Simulation summary

crystal & symmetry & system & theory & remark & formation energy [eV] \\
\hline
VSi2 & P6_222, No. 180 & neutral silicon vacancy, Si chemical potential set to that of the pure element & RPBE on rescaled r²SCAN geometries & not checked against measurements & 2.1 \\
ZrN & Fm-3m, No. 225 & neutral nitrogen vacancy, N chemical potential set to that of the pure element & PBEsol on rescaled r²SCAN geometries & not checked against measurements & 3.4 \\
Ru & P6_3/mmc, No. 194 & neutral lattice vacancy & RPBE on rescaled r²SCAN geometries & not checked against measurements & 2.6 \\
ZrSi2 & Cmcm, No. 63 & neutral silicon vacancy, most stable Si vacancy, Si chemical potential set to that of the pure element & RPBE on rescaled r²SCAN geometries & not checked against measurements & 0.9 \\
NbC & Fm-3m, No. 225 & neutral carbon vacancy, C chemical potential set to that of the pure element & PBEsol on rescaled r²SCAN geometries & not checked against measurements; the defect's cell may have distorted, which slightly raises its energy & 0.1 \\
Ni2Si & Pnma & neutral Si vacancy, removed Si referred to the pure element & PBEsol on rescaled r²SCAN geometries & not checked against measurements & 2.4 \\
Ti5Si3 & P6_3/mcm, No. 193 & neutral silicon vacancy, Si chemical potential set to that of the pure element & r2SCAN & not checked against measurements & 4.1 \\
TiSi2 & Fddd, No. 70 & neutral silicon vacancy, Si chemical potential set to that of the pure element & r²SCAN+rVV10 on rescaled r²SCAN geometries & not checked against measurements & 2.6 \\